## 4H-SiC(0001), with one OH on each top Si atom, reaction O-H* + Hf(NMe2)4 → O-Hf(NMe2)3* + HNMe2 (first ligand exchange), 0.98 nm² cell
RPBE//r²SCAN+rVV10 results
remark: r2SCAN+rVV10 missed its lab check on barriers; a barrierless path may exist; a lower path may exist; on the hexagonally stacked one of this polytype's two terraces; other bonds change too
reverse barrier height with respect to the products in their adsorbed state: 0.52 eV

## the reaction CHCHCHCHCCC* → CCHCHCHCCC* + H* on Mo(110)
harmonic transition-state theory on r²SCAN+rVV10//rev-vdW-DF2 results
remark: the same calculation in rev-vdW-DF2 missed its lab check on barriers
log10 of the forward rate coefficient in s⁻¹ at 200 °C: 9.7
log10 of the forward rate coefficient in s⁻¹ at 300 °C: 10.3
log10 of the forward rate coefficient in s⁻¹ at 400 °C: 10.8
300 °C reverse rate constant per site at unit coverages, log10(k/s⁻¹): 4.9

## cubic Cu (space group Fm-3m), isolated [111] nanowire with a diameter of 0.57 nm, made, 14 atoms per period
RPBE on rescaled r²SCAN geometries results
remark: this method missed its lab check on elements' work functions
work function Φ: 4.07 eV

## aqueous-phase reaction of HF<sub>2</sub>⁻ with Si(OH)<sub>3</sub>-SiH<sub>3</sub> (Si cluster model) that breaks the Si-Si bond, 1 further explicit water, etchant at 1 mol/L, associative path
LC-ωPBE-D3(BJ)/SMD//B3LYP-D4 results
remark: this method missed its lab check; with so few waters the separated reactants lie too high, so the etchant seems too reactive
ΔG of the reactant complex vs. separated reactants (25 °C): 10.1 kJ mol⁻¹
Gibbs free energy of the first transition state (Si-F bond formation) relative to the separated reactants at 25 °C: 50.2 kJ mol⁻¹
ΔG(separated reactants → intermediate adduct) at 25 °C: 30.1 kJ mol⁻¹
second transition-state free energy at 25 °C for silicon–silicon bond cleavage with 3 hydrogen transfers, referenced to infinitely separated reactants: 74.0 kJ mol⁻¹
ΔG(separated reactants → product complex) at 25 °C: -90.5 kJ mol⁻¹

## initially bare amorphous Al<sub>2</sub>O<sub>3</sub> surface at an adsorbed HCl coverage of 2.7 nm⁻², 1.11 nm² surface cell
r²SCAN+rVV10 results
remark: a rebuilt layer, which a real surface needn't reach; one patch of a glass that a learned potential made
highest occupied energy level in the top half of the slab with respect to vacuum: -7.56 eV
LUMO level of the upper half of the slab relative to vacuum: -3.02 eV

## Zn substituting for Ni at the Σ5 (310)[001] symmetric tilt grain boundary in NiAl with the CsCl structure, Ni-site substitution at the site of greatest compression, GB area per solute 0.78 nm²
r2SCAN meta-GGA results
remark: not checked against measurements
energy change on moving the solute from a substitutional site in bulk NiAl to the segregation site: 0.01 eV

## monoclinic HfO2(010) between Mo(110) electrodes, Mo atom (bonded to 1 O at 2.32 Å, 8 Mo at 2.57 to 3.19 Å and 1 Hf at 3.46 Å; in the electrode's outer plane) in a stack
r2SCAN meta-GGA results
remark: one small model of the interface
ground-state net Bader charge on the molybdenum atom: -0.04 e

## the hcp Ru(0001) / Ca-terminated CrB-type CaSi(010) junction, listed from the bottom up, matched at 6:2 surface cells, strained by up to 2%, close-packed rows parallel
r²SCAN + Landauer transport results
remark: this method missed its lab check on sharp joins of pure metals; an idealized interface; may not be converged; sensitive to the cell, as the crystal has few channels; a lower structure may exist
area-specific resistance: 11.5 fΩ m²
1 − T̄ for electrons incident from the lower Ru (T̄ = mean transmission probability): 96.3 %
mean electron reflection probability, upper CaSi side: 51.3 %
Landauer conductance per unit cross-sectional area: 0.06440 ×10¹⁵ S/m²

## IrF<sub>6</sub> on Al/Ir(211) at an Al precoverage of 3.7 atoms/nm², surface cell area 1.09 nm²
rev-vdW-DF2 results
remark: this method missed its lab check on clean surfaces; the surface itself rearranges; it may split as it lands
adsorption energy, with more negative values meaning stronger binding: -5.51 eV

## bare W(110) surface, inhibitor layer of hexanethiol (bound by HexSH → C6H13S* + ½ H2), 1.48 nm² supercell
rev-vdW-DF2//r²SCAN+rVV10 results
remark: r2SCAN+rVV10 missed its lab check on layers' densities and losses
differential adsorption reaction energy per molecule, 4 → 4.7 molecules/nm² (negative = exothermic): -2.31 eV
differential adsorption reaction energy per molecule, 4.7 → 5.4 molecules/nm² (negative = exothermic): -1.86 eV
differential adsorption reaction energy per molecule, 5.4 → 6.1 molecules/nm² (negative = exothermic): -2.00 eV
differential adsorption reaction energy per molecule, 6.1 → 6.7 molecules/nm² (negative = exothermic): 0.64 eV

## a-GaZnO (Ga:Zn = 1:2), O atom (bonded to 4 Zn; 2.93 Å from the defect) at interstitial H (charge -1; as a hydroxyl; nearest metals Zn at 2.4 Å, Ga at 2.4 Å, Zn at 2.4 Å, Zn at 2.7 Å and Zn at 2.7 Å)
r2SCAN meta-GGA results
remark: not checked against measurements; a learned potential made the glass; metals trap two of the electrons, and in HSE06 such forms are almost never as stable as charge +1; without the cell's charged background, about 0.2 eV higher per unit of positive charge; with the core hole its sign may differ
O 1s binding energy shift in the initial-state approximation, relative to the O mean in the pristine film: -0.26 eV
change in the atom's initial-state O 1s binding energy on introducing the defect: -0.19 eV

## D024 ZrPd<sub>3</sub>, structure optimized with r2SCAN
r²SCAN+SOC + Boltzmann transport with a constant mean free path results
remark: the same calculation in r2SCAN missed its lab check; a component's sign depends on the scattering that is assumed
ordinary R<sub>H</sub> at 295 K (H ∥ a, low-field limit, negative if electron-like): -1.51 ×10⁻¹⁰ m³/C
low-field ordinary Hall coefficient R<sub>H</sub> at 295 K for B ∥ c: 17.0 ×10⁻¹⁰ m³/C
direction-averaged ordinary low-field Hall coefficient R<sub>H</sub> at 295 K (negative for electrons): 4.64 ×10⁻¹⁰ m³/C

## gaseous ZnEt2(PMe3), name: diethyl(trimethylphosphine)zinc
ωB97X-D3(BJ) results
Hirshfeld charge on Zn: 0.37 e
sum of Hirshfeld atomic charges within each ethyl group: -0.30 e
Hirshfeld charge on the trimethylphosphine ligand: 0.22 e

## aqueous cleavage of the Si-N bond of SiF-NH at a corner of the cage Si4(NH)6, whose other corners bear H (a cluster model of silicon nitride) by acid hydrolysis with H3O⁺, 1 M etchant, 3 more waters treated explicitly, associative channel
r²SCAN-D4/SMD//B3LYP-D4 results
remark: this method missed its lab check; ωB97M-V's Si-N barriers are far below those from measured etch rates
largest free energy barrier at 25 °C measured from the reactants or any preceding minimum: 13.2 kJ mol⁻¹
log₁₀(k<sub>TST</sub>/s⁻¹) per bond (25 °C, [etchant] = 1 M): 10.5

## gas-phase dissociation MeSO3H → CH2SO2OH + H, parent molecule: methanesulfonic acid
ωB97M-V//ωB97X-D3(BJ) results
remark: not checked against measurements
dissociation energy at 0 K: 4.46 eV

## the gas-phase reaction SbH2(iBu) → SbH + isobutane
ωB97M-V//PBE0-D3(BJ) results
remark: not checked against measurements
ΔH(298 K) of reaction: 61.2 kJ mol⁻¹
ΔG (298 K, 1 bar): 23 kJ mol⁻¹
ΔG (500 K, 1 bar): -4 kJ mol⁻¹
ΔG (700 K, 1 bar): -31 kJ mol⁻¹

## gas-phase dissociative ionization e⁻ + Zr(NH2)(NMe2) → Zr(NMe2) + NH2⁺ + 2 e⁻
CCSD(T)//ωB97X-D3(BJ) results
remark: not checked against measurements; a ground state's spin is unsure
E<sub>th</sub> (thermochemical, 0 K): 15.33 eV

## amorphous indium gallium zinc oxide with an atomic ratio of In:Ga:Zn = 5:1:3, O atom (bonded to 1 In, 1 Ga and 1 Zn; 2.78 Å from the defect) at interstitial H (charge -1; as a hydroxyl; nearest metals Zn at 2.4 Å, Ga at 2.5 Å, In at 2.6 Å, In at 2.7 Å and In at 2.8 Å)
r2SCAN meta-GGA results
remark: such values missed their lab check; a learned potential made the glass; metals trap two of the electrons, and in HSE06 such forms are almost never as stable as charge +1
C_Q(¹⁷O): 4.56 MHz
η<sub>Q</sub>: 0.68

## the gas-phase dissociative electron attachment e⁻ + AsOF → AsO + F⁻
ωB97M-V//ωB97X-D3(BJ) results
remark: not checked against measurements
E<sub>th</sub> (thermochemical, 0 K): 1.51 eV

## an isolated pair of neutral F and Cl atoms, lowest electronic state found, relative to the separate atoms
scalar-relativistic MP2 results
remark: not checked against measurements
two-body interaction energy at 0.1 Å separation: 11320.8 eV
two-body interaction energy at 0.125 Å separation: 7949.5 eV
two-body interaction energy at 0.15 Å separation: 5870.3 eV
two-body interaction energy at 0.2 Å separation: 3478.6 eV
two-body interaction energy at 0.25 Å separation: 2191.9 eV
two-body interaction energy at 0.3 Å separation: 1450.5 eV

## Si(100)-(2×1):H with one H per dimer atom, reaction Si-H* + aniline → Si-NHPh* + H2, A = 1.18 nm², P = 10 Pa
transition-state theory on ωB97M-V//r²SCAN+rVV10 results
remark: r2SCAN+rVV10 missed its lab check on sticking probabilities; a lower path may exist; with estimated vibrations
common logarithm of the net per-site reaction rate in s⁻¹ at 150 °C, competition from other reactions ignored: -17.0
common logarithm of the net per-site reaction rate in s⁻¹ at 250 °C, competition from other reactions ignored: -13.9
common logarithm of the net per-site reaction rate in s⁻¹ at 350 °C, competition from other reactions ignored: -11.8
common logarithm of the net per-site reaction rate in s⁻¹ at 450 °C, competition from other reactions ignored: -10.3

## amorphous SiO<sub>2</sub> with 4.1 OH/nm², reaction [C4H12NSi]* + Ru(C6H6)(chd) → [C4H12NSi]Ru(C6H6)* + chd (Ru(C6H6)(chd) = (benzene)(1,3-cyclohexadiene)ruthenium) at a full inhibitor layer of bis(dimethylamino)dimethylsilane (bound by SiMe2(NMe2)2 + H* → SiC4H12N* + C2H7N; 2.1 per nm²), less one molecule per cell,, 1.45 nm² supercell
optB88-vdW//r²SCAN+rVV10 results
remark: not checked against measurements; a spectator ligand has slipped on or left its metal; an unconfirmed saddle; one patch of a glass that a learned potential made; the reference layer relaxed to a lower form; the slab has a lower form
transition-state energy relative to the separated reactants: 1.55 eV
activation energy from the adsorbed state: 2.64 eV

## cubic OsAl (space group Pm-3m), one Cl atom captured by the Al monovacancy, Cl with 4 Al and 3 Os neighbors, one Os leaving its site to form the antisite Os_Al
r2SCAN meta-GGA results
remark: rough, from a coarse k-mesh
relaxation volume: 8.3 Å3

## Si-substituted InAs (F-43m, 3.7% Si occupancy on the As site, 6.6×10²⁰ cm⁻³), uncharged dopants in a regular array, lattice held at its r2SCAN+rVV10 size and shape before doping, -43m symmetry at the dopant
r2SCAN meta-GGA results
remark: not checked against measurements
average bond length around Si: 2.557 angstrom
magnitude of the Si off-centring from the lattice site: 0.00 angstrom
mean radius R<sub>1</sub> of the replaced atom's first coordination shell in the dopant-free host: 2.634 angstrom